First-principles data

At the DD-PBE0 level, low-density amorphous InGaZnO4 (4.75 g/cm³) with one O atom replaced by N (threefold O site in the pristine host, with Ga at 1.82 Å and In at 2.15 and 2.16 Å) (remark: a learned potential made the glass; not checked against measurements, and a related check on crystals missed; one site in one model) shows an E_CBM - E(1−/1+) of 1.94 eV and an E(1−/1+) - E_VBM of 2.28 eV.